Computed values

| crystal | symmetry | case | theory | result | experiment |
|---|---|---|---|---|---|
| Ga2SrSb2O7 | R32 | - | r2SCAN+rVV10 | formation energy per atom -2.03 eV atom⁻¹ | - |
| Ba16Ti7SnSe32 | Cm | - | HSEsol | mean atomic volume 30.6 Å³/atom | - |
| URb2S4 | I4/mmm | Na at an interstitial site (Na_i) | r2SCAN+rVV10, against HSE06's band edges | EC − ED 0.06 eV; deepest defect level measured from the nearest band edge 0.06 eV | - |
| Ag2Tl2GeTe4 | Ibam | - | r2SCAN meta-GGA | calculated VBM–CBM gap 0.00 eV | - |
| Hf5O2 | C2/c | (0 0 1) surface | r2SCAN+rVV10 | work function 3.23 eV | - |
| Zr8Ag32OSe31 | Cm | - | HSEsol | ρ_calc 6.11 g/cm³; energy relative to the most stable decomposition products 54 meV atom⁻¹ | - |
| anti-K2NiF4-type Ba4As2O | - | - | G0W0 from r2SCAN (with r2SCAN's spin-orbit coupling added) | smallest direct bandgap in single-shot GW (G₀W₀) with spin–orbit effects 1.54 eV; calculated Eg,dir − Eg (G0W0+SOC) 0.00 eV | - |
| AgSrP | P6_3/mmc | neutral Sr vacancy (V_Sr), μ_Sr at the Sr-rich limit | r2SCAN meta-GGA | formation enthalpy 2.85 eV | - |
| AlAg4F7 | C2/m | - | r2SCAN+rVV10 | total magnetic moment per atom 0.00 μB per atom | - |
| thallium cyanamide | P-1 | - | G0W0 from r2SCAN | calculated Eg^G₀W₀ 2.55 eV | - |
| mercury(II) sulfate | Pmn2_1 | - | HSE06 hybrid DFT | formation energy per atom -1.07 eV atom⁻¹ | formation enthalpy -707.5 kJ/mol, or -1.222 eV/atom (298 K) |
| In32AuAs7P24 | Cmm2 | (1 0 0) surface | r2SCAN+rVV10 | surface energy per unit area 0.79 J/m2 | - |